First-principles data

GaScN2 [R-3m, rhombohedral], (10-10) facet, 3.6 Å film
functional: PBE
E_surf: 1.5 J/m²

Sn2MgO3 [P2_1/m, monoclinic], (010) facet, 8.0 Å film
functional: PET-OMat-S+D3(BJ) (machine-learned potential)
E_surf: 0.9 J/m²

AlGa2Sb3 [P3m1, trigonal], (11-20) facet, 4.4 Å film
functional: LDA
remark: doubtful: it includes the strain energy of another functional's geometry
E_surf: 0.6 J/m²

Zn2NCl [Pna2_1, orthorhombic], (010) facet, 3.6 Å film
functional: PBEsol
E_surf: 0.8 J/m²

HfTiN2 [P4/mmm], (110) surface, 4.4 Å film
functional: rev-vdW-DF2
E_surf: 1.8 J/m²

ScInN2 [Pna2_1, orthorhombic], (010) facet, 3.5 Å film
functional: PBEsol
E_surf: 1.4 J/m²

α-Li2O, (111) facet, 7.9 Å film
functional: LDA
remark: doubtful: it includes the strain energy of another functional's geometry
E_surf: 0.8 J/m²

rutile SnO2 [P4_2/mnm, tetragonal], (110) facet, 16.8 Å film
functional: PBE
remark: doubtful: it includes the strain energy of another functional's geometry
E_surf: 1.0 J/m²